Computed values

- cubic Fe2MnAl [F-43m, cubic]: r²SCAN Fe 3d projected DOS at the Fermi level (states/eV per Fe atom) 0.29, Mn 3d projected DOS at the Fermi level (states/eV per Mn atom) 0.27, Al 3p projected DOS at the Fermi level (states/eV per Al atom) 0.23
- orthorhombic Fe6Ni5Pt [Cmmm, orthorhombic]: r²SCAN Fe 3d projected DOS at the Fermi level (states/eV per Fe atom) 0.64, Ni 3d projected DOS at the Fermi level (states/eV per Ni atom) 0.39, Pt 5d projected DOS at the Fermi level (states/eV per Pt atom) 0.22
- Y3Ni4Zn4 [Immm]: r²SCAN Y 4d projected DOS at the Fermi level (states/eV per Y atom) 0.67, Ni 3d projected DOS at the Fermi level (states/eV per Ni atom) 0.38, Zn 3d projected DOS at the Fermi level (states/eV per Zn atom) 0.009
- tetragonal Ba2GaBi5 [I4mm, tetragonal]: r2SCAN+rVV10 Ba 5d projected DOS at the Fermi level (states/eV per Ba atom) 0.28, Ga 4s projected DOS at the Fermi level (states/eV per Ga atom) 0.077, Ga 4p projected DOS at the Fermi level (states/eV per Ga atom) 0.21, Bi 6s projected DOS at the Fermi level (states/eV per Bi atom) 0.045, Bi 6p projected DOS at the Fermi level (states/eV per Bi atom) 0.52
- orthorhombic LaSc4Si4 [P2_12_12_1, orthorhombic]: r²SCAN La 5d projected DOS at the Fermi level (states/eV per La atom) 0.89, La 4f projected DOS at the Fermi level (states/eV per La atom) 0.079, Sc 3d projected DOS at the Fermi level (states/eV per Sc atom) 1.07, Si 3p projected DOS at the Fermi level (states/eV per Si atom) 0.16
- ZrTaAl [Imma]: r²SCAN Zr 4d projected DOS at the Fermi level (states/eV per Zr atom) 1.43, Ta 5d projected DOS at the Fermi level (states/eV per Ta atom) 0.91, Al 3p projected DOS at the Fermi level (states/eV per Al atom) 0.17
- Ti3NiPd3 [C2/m]: r²SCAN Ti 3d projected DOS at the Fermi level (states/eV per Ti atom) 1.13, Ni 3d projected DOS at the Fermi level (states/eV per Ni atom) 0.44, Pd 4d projected DOS at the Fermi level (states/eV per Pd atom) 0.20
- tetragonal Pd5Au4Al4 [I4/m, tetragonal]: r²SCAN Pd 4d projected DOS at the Fermi level (states/eV per Pd atom) 0.21, Au 5d projected DOS at the Fermi level (states/eV per Au atom) 0.071, Al 3p projected DOS at the Fermi level (states/eV per Al atom) 0.31
- CaNiGe2 [Immm]: r²SCAN Ca 3d projected DOS at the Fermi level (states/eV per Ca atom) 0.27, Ni 3d projected DOS at the Fermi level (states/eV per Ni atom) 0.35, Ge 4s projected DOS at the Fermi level (states/eV per Ge atom) 0.029, Ge 4p projected DOS at the Fermi level (states/eV per Ge atom) 0.29
- cubic UPuRuPd [F-43m, cubic]: r²SCAN U 6d projected DOS at the Fermi level (states/eV per U atom) 0.10, U 5f projected DOS at the Fermi level (states/eV per U atom) 0.51, Pu 6d projected DOS at the Fermi level (states/eV per Pu atom) 0.12, Pu 5f projected DOS at the Fermi level (states/eV per Pu atom) 0.70, Ru 4d projected DOS at the Fermi level (states/eV per Ru atom) 0.26, Pd 4d projected DOS at the Fermi level (states/eV per Pd atom) 0.053
- monoclinic Ag3TeSe2 [P2_1/m, monoclinic]: r2SCAN+rVV10 Ag 4d projected DOS at the Fermi level (states/eV per Ag atom) 0.15, Te 5s projected DOS at the Fermi level (states/eV per Te atom) 0.012, Te 5p projected DOS at the Fermi level (states/eV per Te atom) 0.53, Se 4p projected DOS at the Fermi level (states/eV per Se atom) 0.53
- hexagonal Zr3Rh2Sn3 [P-62m, hexagonal]: r²SCAN Zr 4d projected DOS at the Fermi level (states/eV per Zr atom) 0.81, Rh 4d projected DOS at the Fermi level (states/eV per Rh atom) 0.50, Sn 5s projected DOS at the Fermi level (states/eV per Sn atom) 0.043, Sn 5p projected DOS at the Fermi level (states/eV per Sn atom) 0.25
- hexagonal Co2Nb9S6 [P-62m, hexagonal]: r²SCAN Co 3d projected DOS at the Fermi level (states/eV per Co atom) 0.49, Nb 4d projected DOS at the Fermi level (states/eV per Nb atom) 0.49, S 3p projected DOS at the Fermi level (states/eV per S atom) 0.059
- cubic CePt4Ge12 [Im-3, cubic]: r²SCAN Ce 5d projected DOS at the Fermi level (states/eV per Ce atom) 0.42, Ce 4f projected DOS at the Fermi level (states/eV per Ce atom) 1.27, Pt 5d projected DOS at the Fermi level (states/eV per Pt atom) 0.15, Ge 4s projected DOS at the Fermi level (states/eV per Ge atom) 0.039, Ge 4p projected DOS at the Fermi level (states/eV per Ge atom) 0.58
- monoclinic Ba3Au4P2 [C2/m, monoclinic]: r2SCAN+rVV10 Ba 5d projected DOS at the Fermi level (states/eV per Ba atom) 0.18, Au 5d projected DOS at the Fermi level (states/eV per Au atom) 0.048, P 3p projected DOS at the Fermi level (states/eV per P atom) 0.22
- tetragonal TaFeIr2 [P4/mmm, tetragonal]: r²SCAN Ta 5d projected DOS at the Fermi level (states/eV per Ta atom) 0.31, Fe 3d projected DOS at the Fermi level (states/eV per Fe atom) 0.43, Ir 5d projected DOS at the Fermi level (states/eV per Ir atom) 0.29
- cubic cobalt disulfide [Pa-3, cubic]: r²SCAN Co 3d projected DOS at the Fermi level (states/eV per Co atom) 0.48, S 3p projected DOS at the Fermi level (states/eV per S atom) 0.22
- monoclinic YPt2Ge3 [C2/m, monoclinic]: r²SCAN Y 4d projected DOS at the Fermi level (states/eV per Y atom) 0.36, Pt 5d projected DOS at the Fermi level (states/eV per Pt atom) 0.13, Ge 4s projected DOS at the Fermi level (states/eV per Ge atom) 0.039, Ge 4p projected DOS at the Fermi level (states/eV per Ge atom) 0.21
- Sr2MgSn [Fm-3m]: r²SCAN Sr 4d projected DOS at the Fermi level (states/eV per Sr atom) 0.39, Sn 5s projected DOS at the Fermi level (states/eV per Sn atom) 0.024, Sn 5p projected DOS at the Fermi level (states/eV per Sn atom) 0.071
- Fe3Ni [Immm]: r²SCAN Fe 3d projected DOS at the Fermi level (states/eV per Fe atom) 0.58, Ni 3d projected DOS at the Fermi level (states/eV per Ni atom) 0.96
- monoclinic PdSc6Se3S2 [C2/m, monoclinic]: r²SCAN Pd 4d projected DOS at the Fermi level (states/eV per Pd atom) 0.095, Sc 3d projected DOS at the Fermi level (states/eV per Sc atom) 0.81, Se 4p projected DOS at the Fermi level (states/eV per Se atom) 0.072, S 3p projected DOS at the Fermi level (states/eV per S atom) 0.039
- orthorhombic V3SiB4 [Pmmm, orthorhombic]: r²SCAN V 3d projected DOS at the Fermi level (states/eV per V atom) 0.94, Si 3p projected DOS at the Fermi level (states/eV per Si atom) 0.094, B 2p projected DOS at the Fermi level (states/eV per B atom) 0.062
- hexagonal SrCuZn [P-6m2, hexagonal]: r²SCAN Sr 4d projected DOS at the Fermi level (states/eV per Sr atom) 0.66, Cu 3d projected DOS at the Fermi level (states/eV per Cu atom) 0.067, Zn 3d projected DOS at the Fermi level (states/eV per Zn atom) 0.005
- monoclinic TaW8Mo3 [C2/m, monoclinic]: r²SCAN Ta 5d projected DOS at the Fermi level (states/eV per Ta atom) 0.30, W 5d projected DOS at the Fermi level (states/eV per W atom) 0.28, Mo 4d projected DOS at the Fermi level (states/eV per Mo atom) 0.31
- orthorhombic V2RuSi [Ama2, orthorhombic]: r²SCAN V 3d projected DOS at the Fermi level (states/eV per V atom) 0.74, Ru 4d projected DOS at the Fermi level (states/eV per Ru atom) 0.43, Si 3p projected DOS at the Fermi level (states/eV per Si atom) 0.11
- Sc15C19 [P4/mnc]: r²SCAN Sc 3d projected DOS at the Fermi level (states/eV per Sc atom) 0.45, C 2p projected DOS at the Fermi level (states/eV per C atom) 0.12
- SrCu5Ga2 [Immm]: r²SCAN Sr 4d projected DOS at the Fermi level (states/eV per Sr atom) 0.56, Cu 3d projected DOS at the Fermi level (states/eV per Cu atom) 0.11, Ga 4s projected DOS at the Fermi level (states/eV per Ga atom) 0.061, Ga 4p projected DOS at the Fermi level (states/eV per Ga atom) 0.63
- tetragonal La4Ir3Ga16 [P4/mmm, tetragonal]: r²SCAN La 5d projected DOS at the Fermi level (states/eV per La atom) 0.16, La 4f projected DOS at the Fermi level (states/eV per La atom) 0.058, Ir 5d projected DOS at the Fermi level (states/eV per Ir atom) 0.16, Ga 4s projected DOS at the Fermi level (states/eV per Ga atom) 0.025, Ga 4p projected DOS at the Fermi level (states/eV per Ga atom) 0.12
- tetragonal ZnIn2Ga9 [P4/mmm, tetragonal]: r²SCAN Zn 3d projected DOS at the Fermi level (states/eV per Zn atom) 0.014, In 5s projected DOS at the Fermi level (states/eV per In atom) 0.11, In 5p projected DOS at the Fermi level (states/eV per In atom) 0.28, Ga 4s projected DOS at the Fermi level (states/eV per Ga atom) 0.092, Ga 4p projected DOS at the Fermi level (states/eV per Ga atom) 0.32
- Fe2Ni6Ir [C2/m]: r²SCAN Fe 3d projected DOS at the Fermi level (states/eV per Fe atom) 0.53, Ni 3d projected DOS at the Fermi level (states/eV per Ni atom) 0.76, Ir 5d projected DOS at the Fermi level (states/eV per Ir atom) 0.61
- type-I clathrate Ba4Au3Si20: r²SCAN Ba 5d projected DOS at the Fermi level (states/eV per Ba atom) 0.28, Au 5d projected DOS at the Fermi level (states/eV per Au atom) 0.20, Si 3p projected DOS at the Fermi level (states/eV per Si atom) 0.32
- rhombohedral Er2Fe17C3 [R-3m, rhombohedral]: r²SCAN Er 5d projected DOS at the Fermi level (states/eV per Er atom) 0.49, Fe 3d projected DOS at the Fermi level (states/eV per Fe atom) 0.41, C 2p projected DOS at the Fermi level (states/eV per C atom) 0.61